Simulation summary

Crystal & Case & Theory & Remark & Result \\
\hline
substitutional Cl at the O site in a-InGaZnO with In:Ga:Zn = 1:4:1 & averaged across sites & r²SCAN & a learned potential made the glass; not checked against measurements; the sites that gave a value needn't be typical; some of the neutral vacancies are shallow in r2SCAN, and may ionise in a larger cell & Fermi level, counted upwards from the conduction band minimum, at which the ion takes two electrons and parts into a neutral O vacancy and a distant ion (charge +1) 0.52 eV \\
the aqueous oxidation of the Ge-Ge bond of Ge(GeH3)(SiH3)(OH)-GeH3 (a cluster model of SiGe) by H2O2 & 3 further explicit waters, etchant at 1 mol/L, one-step oxidation & ωB97M-V/SMD//B3LYP-D4 & this method missed its lab check & relative electronic energy of the pre-reactive complex (separated reactants set to zero) -39.4 kJ mol⁻¹; electronic energy of the transition state relative to the separated reactants (2 Ge-O bonds form, Ge-Ge breaks and O-O breaks) 96.5 kJ/mol; E$_{elec}$(PC) rel. to isolated reactants -409.2 kJ mol⁻¹ \\
CH$_3$CH(CH$_3$)NCCH$_2$ adsorbed on Al/Cu-terminated η2-CuAl(001) (axes b < c < a) & - & optB88-vdW//rev-vdW-DF2 & the same calculation in rev-vdW-DF2 missed its lab check on binding energies & ΔG of adsorption at 200 °C and a pressure of 10 Pa, harmonic adsorbate model -1.35 eV; ΔG of adsorption at 300 °C and a pressure of 10 Pa, harmonic adsorbate model -1.04 eV; ΔG of adsorption at 400 °C and a pressure of 10 Pa, harmonic adsorbate model -0.73 eV \\
amorphous mixed oxide of indium, gallium and zinc in the atomic proportions 2:1:3 & O atom (bonded to 2 In and 2 Zn; 3.47 Å from the defect) at an O vacancy (charge 0; the missing O was bonded to 2 In, 1 Ga and 1 Zn; nearest metals In at 1.7 Å, Zn at 1.9 Å, Ga at 2.1 Å, In at 2.7 Å and Zn at 3.7 Å) & LAK on r2SCAN geometries & such values missed their lab check; a learned potential made the glass & ¹⁷O C_Q 1.74 MHz \\
amorphous Ga-Zn oxide (Ga:Zn = 1:2) & Zn atom (neighbours O at 1.85, 1.85 and 1.91 Å; nearest metal Zn at 2.96 Å; 2.18 Å from the defect) at an O vacancy (charge +2; the missing O was bonded to 1 Ga and 2 Zn; nearest metals Zn at 1.8 Å, Ga at 1.9 Å, Zn at 2.2 Å, Ga at 3.1 Å and Zn at 3.4 Å) & r²SCAN & not checked against measurements; a learned potential made the glass; includes a lasting rearrangement of the glass; without the cell's charged background, about 0.2 eV higher per unit of positive charge; with the core hole its sign may differ & Zn 1s binding energy shift in the initial-state approximation, relative to the Zn mean in the pristine film 1.17 eV; ΔE$_B$(Zn 1s, initial state) with respect to the same site in the defect-free cell 1.46 eV \\
bare (0001)-oriented Ru & gain peak (mostly the symmetric C-H stretch of CH2 bonded to C and Ru) in the infrared difference spectrum (after less before, reacting groups only, field normal to the surface, 20 cm-1 line width) of the step Pt(MeCp)Me3 → C9H15Pt* + H* (Pt(MeCp)Me3 dissociates at a C-H bond of the ring's methyl), in-plane cell area of 1.0 nm² & r2SCAN+rVV10 & such values missed their lab check in r2SCAN+rVV10; the product may have lower forms & harmonic vibrational frequency 3042 cm⁻¹ \\
Cl on O's site in amorphous In-Ga-Zn oxide (In:Ga:Zn = 1:3:6) & - & HISS & a learned potential made the glass; not checked against measurements; a lower hop is often missed; one hop doesn't show how mobile it is; the sites that gave a value needn't be typical & site-to-site standard deviation of the lowest single-hop migration barrier of Cl in charge state +1 0.98 eV \\
aqueous Mo-O scission with F⁻ as the etching species (MoO$_2$(OH)-OMoO$_2$OH cluster for MoO$_3$) & extra explicit waters: 2, etchant: 1 M, path: new group binds to the metal first & ωB97M-V/SMD//B3LYP-D4 & this method missed its lab check; the change with temperature is unreliable; the metal has fewer neighbors than in many solids, so may react far more easily than its film; the metal may hold too few waters; ωB97M-V's barriers on metals are below measured ones; forms with a further bridge, which can be much lower, were left out & Gibbs free energy of activation ΔG‡ at 80 °C for the greatest climb from the reactants or any previously reached minimum 47.0 kJ mol⁻¹; log₁₀(k$_{TST}$/s⁻¹) per bond (80 °C, [etchant] = 1 M) 5.9 \\